Calculations on YbSi in Cmcm, No. 63 (+1.6% [100] uniaxial strain) with DFT (r2SCAN) yield a volume of 23 Å³ per atom.